Calculated properties

According to HSE06-D3(BJ)//r2SCAN+rVV10, the reaction O-[C3H9Si]* + Ru(EtCp)2 → O-Ru(EtCp)* + [C3H9Si]EtCp (Ru(EtCp)2 = bis(ethylcyclopentadienyl)ruthenium) at a full inhibitor layer of (dimethylamino)trimethylsilane (bound by SiMe3(NMe2) + H* → SiC3H9* + C2H7N; 3.1 per nm²) on OH-terminated monoclinic HfO2(-111) (2.3 terminal and 2.3 bridging OH nm⁻²) (lateral cell area: 1.31 nm²) (remark: not checked against measurements; from a constrained structure, not a true saddle) has a transition-state energy (relative to the separated reactants) of 5.51 eV.

At the rev-vdW-DF2//r2SCAN+rVV10 level, the reaction Hf(MeCp)2Me2 → C14H19Hf* + H* (by C-H scission; Hf(MeCp)2Me2 = dimethylbis(methylcyclopentadienyl)hafnium) at a full inhibitor layer of aniline (bound by aniline → C6H6N* + ½ H2; 1.9 per nm²) on bare Ru(0001) (1.57 nm² cell) (remark: not checked against measurements) shows a transition-state energy (relative to the separated reactants) of -0.30 eV, an activation barrier (from the adsorbed state) of 0.53 eV, a shift of the transition-state energy by the inhibitor (inhibited less uninhibited surface, each at its best site) of 1.80 eV and a reaction energy (from the separated reactants to the adsorbed products) of -1.02 eV.

At the optB88-vdW//r2SCAN+rVV10 level, the reaction O-[C3H9Si]* + Co(iPr-amd)2 → O-Co(iPr-amd)* + [C3H9Si]iPr-amd (Co(iPr-amd)2 = bis(N,N'-diisopropylacetamidinato)cobalt) at a full inhibitor layer of (dimethylamino)trimethylsilane (bound by SiMe3(NMe2) + H* → SiC3H9* + C2H7N; 2.8 per nm²) on amorphous SiO2 with 4.1 OH/nm² (lateral cell area: 1.45 nm²) (remark: not checked against measurements; a higher saddle may lie on the way; from a constrained structure, not a true saddle; one patch of a glass that a learned potential made; the slab has a lower form) shows a transition-state energy (relative to the separated reactants) of 1.78 eV and an activation barrier (from the adsorbed state) of 2.95 eV.

According to optB88-vdW//r2SCAN+rVV10, the reaction Ru(tmm)(CO)3 → Ru(tmm)(CO)2* + CO* (Ru(tmm)(CO)3 = tricarbonyl(trimethylenemethane)ruthenium) at a full inhibitor layer of p-toluidine (bound by toluidine → C7H8N* + ½ H2; 4.0 per nm²) on bare (111) face of copper (lateral cell area: 1.48 nm²) (remark: not checked against measurements; a surface atom is drawn up, over an unknown barrier; an unconfirmed saddle; the inhibitors move aside, over an unknown barrier) has a transition-state energy (relative to the separated reactants) of 1.29 eV, an activation barrier (from the adsorbed state) of 1.85 eV and a shift of the transition-state energy by the inhibitor (inhibited less uninhibited surface, each at its best site) of 1.33 eV.